Calculations on a bilayer of WSiGeN4 (N-Si-N-W-N-Ge-N from the bottom) on WSiGeN4 (N-Ge-N-W-N-Si-N from the bottom) sliding from AbBcBbA BcCaCcB to AbBcBbA CaAbAaC stacking (stacking listed bottom to top, anions in uppercase) with rev-vdW-DF2 (remark: the same calculation in r2SCAN+rVV10 missed its lab check) yield a shear domain wall thickness in the FK model of 6.83 nm.